one H2 molecule on free-standing graphene with a ten-atom hole (two fused rings) whose 8 rim atoms each carry one H / r2SCAN+rVV10 (remark: r2SCAN+rVV10 missed its lab check on the few such cases measured) / permeation transition-state energy relative to the gas phase 0.064 eV / physical adsorption energy (negative = energetically favorable) -0.053 eV / energy barrier E$_{b}$ for crossing the membrane from the physisorption well 0.117 eV
one Ne atom on free-standing pristine monolayer InSe / r2SCAN+rVV10 (remark: r2SCAN+rVV10 missed its lab check on the few such cases measured) / permeation transition-state energy relative to the gas phase 2.26 eV / physical adsorption energy (negative = energetically favorable) -0.052 eV / energy at the minimum within the aperture relative to the separated gas and sheet 0.81 eV / energy barrier E$_{b}$ for crossing the membrane from the physisorption well 2.31 eV / barrier height from the potential well within the aperture to the top of the permeation energy profile 1.44 eV
single NH$_{3}$ molecule on freestanding single-layer h-BN with a 13-atom pore of the three rings around one B, its 9 edge atoms each terminated by one H / rev-vdW-DF2 on r2SCAN+rVV10 geometries (remark: r2SCAN+rVV10 missed its lab check on the few such cases measured; partly strain, at r2SCAN+rVV10's lattice constant; only a gas that has settled in a well meets a barrier) / permeation transition-state energy relative to the gas phase -0.247 eV
freestanding single-vacancy graphene (one C removed) with one Ne atom on it / r2SCAN+rVV10 (remark: r2SCAN+rVV10 missed its lab check on the few such cases measured; a lower path may be missing) / permeation transition-state energy relative to the gas phase 6.70 eV / energy barrier E$_{b}$ for crossing the membrane from the physisorption well 6.76 eV